Simulation summary

- PtNi<sub>5</sub> (P-6m2, hexagonal): OFR2 cell volume per atom 11.5 Å^3/atom
- TiWVC3 (P3m1): hybrid DFT (HSE06) cell volume per atom 9.6 Å^3/atom